Computed values

Compound; Case; Functional; Remark; Energy change on adsorption of the intact molecule (negative if bound) [eV]
(101)-oriented α-cristobalite SiO2 with single ≡Si–OH groups at a surface concentration of 4.9 nm⁻²; (dimethylamino)trimethylsilane adsorbed, 1.63 nm² supercell; HSE06-D3(BJ)//r²SCAN+rVV10; not checked against measurements; -1.05
bare W(110) slab; "bis(ethylbenzene)molybdenum adsorbed on a full inhibitor layer of trimethoxy(propyl)silane (bound by Si(nPr)(OMe)3 → SiC5H13O2* + CH2O* + ½ H2; 2.0 per nm²), 1.48 nm² supercell"; rev-vdW-DF2//r²SCAN+rVV10; "not checked against measurements; the reference layer relaxed to a lower form"; -0.77
amorphous Si3N4 surface with 4.3 NH2 nm⁻² and 4.3 NH nm⁻²; "tetrakis(dimethylamido)hafnium adsorbed on a full inhibitor layer of 1,2,4-triazole (bound by triazole + NH2* → C2H2N3* + NH3; 3.4 per nm²), 1.16 nm² supercell"; rev-vdW-DF2//r²SCAN+rVV10; "not checked against measurements; one patch of a glass that a learned potential made; the slab has a lower form"; -1.01
bare Ru(0001) slab; "tricarbonyl(2,3-dimethylbutadiene)ruthenium adsorbed on a full inhibitor layer of acetylacetone (enol) (bound by Hacac → C5H7O2* + ½ H2; 2.5 per nm²), less one molecule per cell,, 1.57 nm² supercell"; rev-vdW-DF2//r²SCAN+rVV10; "not checked against measurements; it binds more strongly between the inhibitors; the inhibitors move aside, over an unknown barrier"; -0.69